Calculated properties

r²SCAN run on LiHf3H8 (Pm-3m) finished: phonon-limited resistivity at 300 K along the most conductive direction (r2SCAN) = 21.72 μΩ-cm
r²SCAN run on Ag6(TeO6)(O2) (R-3) finished: lowest r2SCAN phonon frequency among zone-center optical and cell-doubling modes = 23 1/cm
r²SCAN run on half-Heusler MgPdSb (F-43m) finished: B_0 = 91 GPa
HSE run on Ba2InO3I (#129) finished: theoretical E_g (direct) = 2.92 eV
r²SCAN run on Ta2NiB2 (#127) finished: formation energy = -0.7 eV/atom
r²SCAN run on Os2Be2Al (#127) finished: B_0 = 249 GPa
r²SCAN run on Hf5Al2C3 (#166) finished: B_0 = 156 GPa
r²SCAN run on Y6Te2S (011) (#14) finished: γ_surf = 0.9 J m-2
r²SCAN, initial state alone run on CsSbSe2 (P21/c), element: Cs finished: site-averaged Cs 3d5/2 BE (initial-state approximation) = 723.59 eV, range of initial-state Cs 3d5/2 binding energies across sites = 0.00 eV
HSE06+D3 run on ReTe2 (#2) finished: average volume per atom = 24 Å3/atom
r²SCAN run on CeHf3O8 (#2) finished: rigidity modulus = 68 GPa, Young's modulus (Y) = 173 GPa
HSE run on Ag2Al2Te3Se (C2) finished: theoretical E_g (direct) = 2.07 eV
HSE run on LiSmMo2O8 (P2/c) finished: formation energy = -2.4 eV/atom
r²SCAN run on Hf4C3 (#166) finished: formation energy = -1.0 eV/atom
r²SCAN run on ScTi2N (#166) finished: theoretical band gap = 0.0 eV
HSE06, on the structure from r²SCANh run on BaW2O6 (#12) finished: high-frequency dielectric constant (HSE06) = 4.31
Boltzmann equation in r²SCAN+rVV10, with Be's mass set to 65.4 run on CuBe2GaTe4 (#121), temperature: 300, mass of: Be, mass: 65.4 finished: average lattice thermal conductivity at 300 K (BTE, r2SCAN) with the atomic mass of one element changed = 17.32 W m⁻¹ K⁻¹, maximum directional κ_L at 300 K from the r2SCAN phonon Boltzmann transport equation with one element's mass modified = 18.05 W m⁻¹ K⁻¹, minimum over directions of the lattice thermal conductivity κ_l at 300 K from r2SCAN Boltzmann transport with mass substitution on one element = 15.86 W m⁻¹ K⁻¹, r2SCAN-BTE phonon thermal conductivity anisotropy factor (highest/lowest direction) at 300 K after changing the atomic mass of one element = 1.14, direction-averaged κ_L at 300 K without isotope scattering (r2SCAN phonon BTE, modified atomic mass for one element) = 17.92 W m⁻¹ K⁻¹, mean phonon Γ/ω at 300 K (r2SCAN BTE, atomic mass of one species altered) = 0.57 %
HSE06, on the structure from r²SCAN run on MnGa4O8 (#12) finished: high-frequency dielectric constant = 4.17
HSE run on Cd5Al2Te8 (#119) finished: theoretical band gap = 1.9 eV
HSE run on CdZrN2 (#156) finished: HSE06 BTE lattice thermal conductivity κ_L in the best-conducting direction at 300 K = 8.79 W m⁻¹ K⁻¹
r²SCAN run on orthorhombic MgSiN2 (#33) finished: crystallographic density D_x = 3.15 g/cm3, energy relative to the most stable decomposition products = -183 meV atom⁻¹, E_coh = 5.36 eV/atom [measured: density 3140 kg/m³ (ceramic, 300 K)]
r²SCAN run on chalcopyrite CuBSe2 finished: theoretical E_P at the smallest direct gap = 0.00 eV
isotropic Eliashberg theory in r²SCAN run on Ca2Al3 (#166), spin-orbit: if heavy finished: superconducting transition temperature from isotropic Eliashberg theory = 0.0 K
r²SCAN+rVV10 run on Ag2BiCuTe4 (I-42m) finished: crystallographic density D_x = 6.59 g/cm3, energy relative to the most stable decomposition products = 113 meV atom⁻¹, E_coh = 2.90 eV/atom, N(E_F) = 0.60 per eV per atom